Calculated properties

crystal  system  theory  remark  Bader charge of O (ground state) [e]  Bader charge of O (with the core hole, counting its charge) [e]  adsorbate's gain of Bader electrons with the core hole (which overstates the charge transfer)
OH-terminated amorphous SiO₂ (4.1 OH nm⁻²)  O atom (in C4H8O; bonded to C, and to Si of the surface; accepting an H bond from O) of reacted butanal (inserted into a surface Si-O bond), adsorption density 0.69 nm⁻²  r2SCAN on r2SCAN+rVV10 geometries  one small patch, and a learned potential made the glass; the surface is metastable, as it has a lower form; other products may be lower  -1.39  -0.79  0.27